First-principles data

We ran r²SCAN on yttrium germanide (Y3Ge5) (P-62m) and found that its density is 6.07 g/cm^3, its decomposition energy ΔE_d (compound minus competing phases) is -1 meV per atom and its Fermi-level density of states is 0.41 per eV per atom.
We ran r²SCAN on C15 ZrV2 (Fd-3m) and found that its localised surface plasmon Q factor (−ε_1/ε_2) for 633 nm light is 0.02, its R at 633 nm is 62 %, its T_vis (daylight, 10 nm thick film) is 15 %, its second-highest principal plasma energy divided by the highest is 0.96, its ⟨ε_2^inter⟩ (λ = 800–2500 nm) is 43.2 and its average C_abs/V of a small sphere in water (λ = 700–1350 nm) is 4.5 μm² per μm³.